Simulation summary

Compound & Space group & Case & Functional & Result \\
\hline
Sc$_2$InN & P6$_3$/mmc & boron interstitial & r2SCAN & binding energy of a single interstitial B atom -1.51 eV; relaxation volume of one B interstitial 4.4 Å³; Δμ$_{tot}$ of the cell upon incorporation of a single B atom 0.00 μB \\
Ce$_2$(CN$_2$)N$_2$ & P$\bar{3}$m1 & - & r2SCAN & volume per atom 15 Å³/atom \\
ZrSe$_2$S & P2$_1$/m & - & HSE06 & calculated smallest valence-to-conduction band separation at the same k-point 1.39 eV \\
Y$_3$Ir & Pnma & - & r2SCAN & G 20 GPa; modulus of elasticity in tension 55 GPa \\
Hf$_3$InN & Cmcm & - & r2SCAN & volume per atom 18 Å³/atom \\
Mo$_7$SiS$_{16}$ & Cm & - & HSE06 & calculated electronic band gap 0.3 eV \\
CaAs$_2$O$_6$ & P$\bar{3}$1m & (10$\bar{1}$1) slab & r2SCAN & surface energy σ 0.9 J/m2 \\
CaTi$_3$O$_7$ & Pnma & - & r2SCAN+U (on a learned potential's structures, which DFT didn't relax again where its forces were small, with any size correction from that potential's own relaxations) & copper interstitial migration energy along the most favorable pathway 0.465 eV \\